O at the asymmetric 77° grain boundary (9 -5 -4 -3)/(-3 8 -5 -7) in hcp Ru, lowest arrangement found, 2.17 solute atoms per nm² / RPBE (remark: not checked against measurements; the solute changed the boundary's structure) / segregation energy from its most stable site in bulk Ru (negative if bound) (mean per solute atom) -2.44 eV